With DFT (r2SCAN), we obtain for Ni₂CuSi (Fm3̄m, No. 225) a formation energy from the elements of -0.34 eV per atom.

With DFT-PBE, we obtain for GeSiC2 (P-4m2) a formation energy from the elements of 0.06 eV per atom.

With DFT-PBE, we obtain for Mo₂TiCN₂ (P6̄m2, No. 187) a formation energy from the elements of -0.77 eV per atom.

With r2SCAN+D3(BJ), we obtain for Au2CuIn (P-6m2) a formation energy from the elements of 0.04 eV per atom.

In experiments on Mg2FeH6 (Fm-3m), the formation enthalpy is -232.2 kJ/mol, or -0.2674 eV/atom. Calculations on magnesium iron hydride (Fm3̄m, No. 225) with DFT (r2SCAN) yield a formation energy from the elements of -0.32 eV per atom.

Experiment gives SiO2 (P41212) a formation enthalpy of -908.35 kJ/mol (low cristobalite, 298.15 K). With DFT (LDA), we obtain for α-cristobalite silica (P4₁2₁2, No. 92) a formation energy from the elements of -3.14 eV per atom.

Calculations on CuK₂Br₄ (P4/mmm, No. 123) with DFT (LDA) yield a formation energy from the elements of -1.37 eV per atom.

With DFT-PBEsol, we obtain for TiAgIr2 (P4/mmm) a formation energy from the elements of -0.30 eV per atom.